At the r2SCAN level, As1 Fe1 Pt1 Sb1 Zr2 in Cc, monoclinic shows an energy of mixing ΔE_mix (reference states: Zr2FePtSb2 and Zr2FePtAs2, both in space group I-42d) of 20.40 meV atom⁻¹.

According to r2SCAN, the Sb_Ag^0 defect (6-fold site) in Ag3 La1 Sb2 in P-3m1, trigonal (supercell size: 36 atoms, reference: pure elements) has a formation energy E_f of 1.9 eV.

According to r2SCAN, the (010) surface of PdNi2Ge2 in Pm (12.9 Å film) has a surface energy σ of 1.5 J/m^2.

At the vdW-DF level, Al2 As2 B1 P1 in P3m1, trigonal shows a me* of 0.19 m_e.

According to PET-OMAD-S+D3(BJ) (machine-learned potential), a (100) slab of Be4 Cd1 Te5 in I-4m2, tetragonal (6.1 Å thick layer) has a surface energy σ of 0.7 J/m^2.

At the PBEsol level, the In_Ga^0 defect (next to 2 As and 2 Sb) in As1 Ga2 In5 Sb6 in P1, triclinic (supercell size: 28 atoms, reference: pure elements) shows a formation energy E_f of 0.0 eV.

According to r2SCAN, a (010) slab of S1 Se5 Sn6 in C2/m, monoclinic (6.3 Å thick layer) has a WF of 4.3 eV.

According to r2SCAN, a (001) slab of Nb1 O4 V1 in I41/a, tetragonal (7.6 Å thick layer) has an average nearest-neighbour interatomic distance of 1.889 Å, a z_max − z_min of the slab's atomic positions of 7.018 Å and a smallest interatomic separation of 1.869 Å.

At the r2SCAN level, the As_Ge defect in A15 Cr3Ge (1 in every 8 substituted) shows a substitution energy of 0.0 eV.

At the r2SCAN level, Zn substituting for Co (6-fold site) in NiCo2O4 in Imma (1 in 8) shows a ⟨dNN⟩ (dopant site, 6-fold coordination) of 2.055 Å.

At the rMS-RPBEl level, the Sb_Se defect (site 4 of 4) in Be1 Se4 Zn3 in R3m, rhombohedral (1 in every 16 substituted) (remark: doubtful: the moment doesn't fit the electron count, so bands are partly filled on this k-mesh) shows a total spin magnetic moment of the cell of 0.556 μ_B and a highest spin moment of any atom of 0.130 μ_B.

At the N12-SX level, a (110) slab of Ni1 O4 Ta1 in I41md, tetragonal (4.6 Å thick layer) (remark: doubtful: it includes the strain energy of another functional's geometry) shows a surface energy σ of 1.0 J/m^2.